DFT results

Formula & Case & Method & Remark & Result \\
\hline
cubic diamond (C) & H interstitial, most stable configuration on the diffusion path & PBEsol & the same calculation in r2SCAN missed its lab check & Ω_rel for q = +1 with EF at the valence-band maximum 3.5 Å3; relaxation volume of the defect with charge +1, electron chemical potential at the CBM 4.3 Å3 \\
gas-phase reaction CH2CHI → CH2CH + I & - & CCSD(T)//PBE0-D3(BJ) & - & molar reaction enthalpy at 298 K 267.4 kJ mol⁻¹ \\
rutile TiO2 with 2 Al for Ti and 1 O vacancy in 12 formula units & lowest arrangement found, stress-free, space group Pm, the ideal rutile cell's axes a ≤ b & LDA & the same calculation in PBEsol on the r2SCAN+rVV10 structure missed its lab check & a-axis high-frequency permittivity ε∞ 6.21; clamped-ion permittivity along the b axis 6.21; optical-frequency dielectric constant for E ∥ c 7.48 \\
Si-Si bond oxidation in an aqueous medium with HO2⁻ as the oxidant (silicon represented by a Si(OH)3-SiH3 cluster) & with 4 extra water molecules treated explicitly, 1 mol L⁻¹ etchant, oxidation via a multistep mechanism & PBE0-D3(BJ)/SMD//B3LYP-D4 & this method missed its lab check; the change with temperature is unreliable & decadic logarithm of the Eyring–Polanyi rate per bond in s⁻¹ at 80 °C with etchant at 1 mol dm⁻³ 5.8 \\
adsorbed nickel cluster of 3 atoms on clean monoclinic HfO2(-111) & unreacted with the surface & r2SCAN+rVV10 & this method missed its lab check; the heaped form may be barely stable, or a saddle & energy of the heaped or upright form less the flat-lying form 0.39 eV \\
bond scission in a free SbCl3(PH3) molecule to form SbCl3 and PH3 & - & ωB97M-V//ωB97X-D3(BJ) & not checked against measurements & bond cleavage energy at 0 K 0.15 eV \\
H interstitial close to the Si(001)/Si4O5N2 interface & 0.9 Å into the Si from interface 1, bonded to 1 N at charge +1, bonded to 1 Si at charge -1, Fermi level at the VBM of Si, against H2 molecules & r2SCAN & one site in one model; its depth differs with its charge; not checked against measurements & formation energy of the +1 charge state 0.06 eV \\
gaseous AlMe(OMe)2 & name: dimethoxo(methyl)aluminium & ωB97M-V//ωB97X-D3(BJ) & the ion is at best metastable & rms radius of the added electron's orbital at the anion equilibrium geometry 2.4 Å \\